Computed values

We ran r2SCAN + transition-state theory with r2SCAN vibrations on cubic PdAl (space group P213) (0.2 at% Al above stoichiometry) (remark: this method missed its lab check on diffusion in compounds) and found that its activation energy for net-transport (not tracer) diffusion of Pd at 300 °C is 2.85 eV, its base-10 logarithm of the net-transport diffusion coefficient of palladium, as distinct from its tracer value, in cm²/s at 100 °C is -40.4, its base-10 logarithm of the net-transport diffusion coefficient of palladium, as distinct from its tracer value, in cm²/s at 300 °C is -26.9, its base-10 logarithm of the net-transport diffusion coefficient of palladium, as distinct from its tracer value, in cm²/s at 400 °C is -23.2, its pre-exponential term D0 of Pd diffusion (net transport, not tracer) is 0.01 cm²/s and its ΔV* for Pd diffusion (net transport, not tracer) is 1.02 atomic volumes.